The point defect La_Ba in AgBaP₃O₉ (P2₁2₁2₁, No. 19) was studied in r2SCAN with HSE06 band edges (remark: further charges may be stable), where its unpaired electron number in the q = +1 state equals 0.00 and its unpaired electron number in the q = 0 state equals 1. Within r2SCAN with HSE06 band edges, the point defect Ga_Ge in Ga₂MgGeN₄ (I-42m, No. 121) (remark: further charges may be stable) is found to have an unpaired electron number in the q = 0 state of 1 and an unpaired electron number in the q = -1 state of 0.00.